Formula	Space group	System	Method	Remark	Result
CoPt7	Fm-3m	spins alternating (001) planes	DFT-r2SCAN	doubtful	magnetic moment 0.0 μB/atom
T-NbYO4	-	(001) biaxial strain, ε = +2%	DFT-r2SCAN	-	electron effective mass 2.20 m_e
FeCoPI	Pmm2	-	rev-vdW-DF2	-	volume 18 Å³/atom
PbSrSSe	R3m	-	DFT-r2SCAN	-	calculated smallest direct gap 2.029 eV
Fe2CaB2	I4/mmm	2 GPa	MS0	-	density of states within about 0.2 eV of the Fermi level 0.266 states/eV per atom; spin polarisation near the Fermi level -41.28 %; largest spin moment on one atom 1.089 μB
Bi3CuCo	P63mc	-	DFT-r2SCAN	-	density 10.94 g/cm³; mean distance to the nearest neighbour 2.714 Å; lattice constant a 4.445 Å; lattice constant c 13.30 Å; mean distance from the Bi site to its first shell of neighbours 2.820 Å
Bi4La2O9	C2	-	MACE-MPA-0 (machine-learned potential)	-	volume 17 Å³/atom
AlNa2H5	P4/mmm	-	AFQMC	-	cohesive energy 2.407 eV/atom
BiPd2SbAs2	P21	-	MS2	-	calculated band gap 0.0 eV
V5Ta	P-62m	-	DFT-r2SCAN	-	density of states within about 0.2 eV of the Fermi level 1.546 states/eV per atom
SnAg7	Fmmm	-	DFT-HSE06	-	volume 18 Å³/atom
AlInPSb	Pm	-	MACE-MPA-0 (machine-learned potential)	-	lowest optical phonon at the zone centre (negative if imaginary) 40.13 cm⁻¹
Pt2B	Pnnm	8 GPa	DFT-r2SCAN	-	longest distance from Pt to its first shell of neighbours 2.150 Å; change in volume -3.005 %
Cd4PbS3Se2	R3m	-	DFT-r2SCAN	-	lattice constant a 4.237 Å; lattice constant c 54.90 Å; density 5.316 g/cm³; mean distance to the nearest neighbour 2.612 Å
Rb2Pb2PAs	P3m1	-	DFT-PBEsol	without LO-TO splitting	highest zone-center phonon 259 cm-1
Ti2Zr3Si3	Cmcm	(100) biaxial strain, ε = -0.5%	PET-OMat-S (machine-learned potential)	-	volume 18 Å³/atom
Mo2RhAl	P4/mmm	-	DFT-HSE06	without LO-TO splitting	highest zone-center phonon 373 cm-1
SbPbF7	P-1	2 GPa	rVV10	doubtful	hole mass (harmonic mean over directions) 3.051 m_e
GaInN2	P-3m1	-	DFT-r2SCAN	-	hole mass (harmonic mean over directions) 0.629 m_e
SbB4N5	I-4	on the lattice of AlB4N5	SevenNet-l3i5 (machine-learned potential)	-	elastic constant C44 210.4 GPa; Poisson's ratio (Hill average) 0.335; longitudinal speed of sound in a polycrystal 10.62 km/s; transverse speed of sound in a polycrystal 5.289 km/s; elastic Debye temperature 933.1 K
Ba2AuCuP2	P-6m2	at 6 GPa	PBEsol+D3	-	volume 22 Å³/atom
CaLi2PH	Cmcm	at the lattice parameters of Li2SrPH	DFT-PBEsol	doubtful	hole mass (harmonic mean over directions) 0.442 m_e
TlNp3	Pm-3m	-	HISS	-	calculated band gap 0.0 eV
GaPd6Mg	P4/mmm	-	PET-OMAD-S (machine-learned potential)	-	elastic constant C44 77.38 GPa; Poisson's ratio (Hill average) 0.389
AlLuB2O6	R-3	(0001) biaxial strain, ε = +0.8%	MACE-MPA-0 (machine-learned potential)	-	volume 10 Å³/atom
Rb2SiH6	Fm-3m	(111) biaxial strain, ε = -3%	DFT-HSE06	-	calculated band gap 3.2 eV
ZnHg3Se2Te2	R3m	-	DFT (LDA)	-	volume 29 Å³/atom
CuCoTi	I4mm	(001) biaxial strain, ε = +0.8%	EAM (force field)	doubtful: it relaxed to a cell whose proportions differ from the given one's by over 8%	energy relative to the unstrained cell 0.372 meV/atom; mean in-plane stress, positive in tension 0.568 GPa
Ni5Cu5Co2	C2/m	(001) in-plane biaxial strain of +1.5%, no out-of-plane cell relaxation	DFT-r2SCAN	-	magnetic moment 0.6 μB/atom
Ga3Pd4MgCa2	P-4m2	-	PET-OMat-S (machine-learned potential)	-	lowest optical phonon at the zone centre (negative if imaginary) 48.00 cm⁻¹
MoHfSnS6	P3m1	-	HSEsol+SOC	-	calculated band gap 0.0 eV
CdPb4S3Se2	R3m	-	DFT-HSE06	-	calculated smallest direct gap 0.986 eV